Simulation summary

formula	space group	case	method	result
AuNb₃	No. 223	-	PBEsol	electronic density of states near the Fermi level (within about 0.2 eV) 1.436 states/eV per atom; polycrystalline shear modulus in the Voigt-Reuss-Hill approximation 69.14 GPa; modulus of elasticity (Hill average) 186.1 GPa; single-crystal elastic constant C11 369.7 GPa; single-crystal elastic constant C12 116.5 GPa; single-crystal elastic constant C44 44.99 GPa
CoW₂Ta₂	No. 139	at the lattice parameters of Ta₂W₂Ru	r²SCAN	electronic density of states near the Fermi level (within about 0.2 eV) 0.472 states/eV per atom; spin polarization near the Fermi level 46.10 %; polycrystalline shear modulus in the Voigt-Reuss-Hill approximation 99.41 GPa; modulus of elasticity (Hill average) 259.9 GPa; single-crystal elastic constant C11 365.5 GPa; single-crystal elastic constant C12 173.4 GPa